First-principles data

Crystal; Space group; System; Theory; Remark; Result
Hf1 O2; Pca2_1, #29; yttrium on the hafnium site, charge +1, spin 1, about C1 symmetry, nucleus: O with 2 Hf at 2.02 to 2.12 Å and 1 Y at 2.41 Å, 2.33 Å from the atom with the most spin; HSE; "a lower, rearranged state exists; the defect's images may have set the spin's place; the electron may be partly the host's own"; "isotropic hyperfine interaction with the oxygen-17 nucleus -21.4 MHz; anisotropic ¹⁷O hyperfine coupling constant b (A∥ = a + 2b) -29.8 MHz; eQV_zz/h at the ¹⁷O nucleus -6.15 MHz; EFG asymmetry parameter η 0.47; Voronoi spin population of the atom 0.372 electrons; local s-channel spin population (PAW-sphere projection) 0.008 electrons"
alpha-Al2O3; -; gallium-vacancy pair (Ga_Al–Vac_Al), charge -1, spin 1, about C1 symmetry, nucleus: O with 4 Al at 1.86 to 2.04 Å, 9.21 Å from the atom with the most spin; PBEsol on HSE06 geometries; -; "isotropic hyperfine interaction with the oxygen-17 nucleus -5.44 MHz; anisotropic ¹⁷O hyperfine coupling constant b (A∥ = a + 2b) -11.4 MHz; eQV_zz/h at the ¹⁷O nucleus -0.99 MHz; Voronoi spin population of the atom 0.140 electrons"